DFT results

the Σ59 (553)[1-10] symmetric tilt grain boundary in rock-salt MgO was studied in r2SCAN meta-GGA, where its shortest Mg-Mg distance equals 2.61 Å, its shortest Mg–O separation equals 1.91 Å and its shortest O-O distance equals 2.65 Å.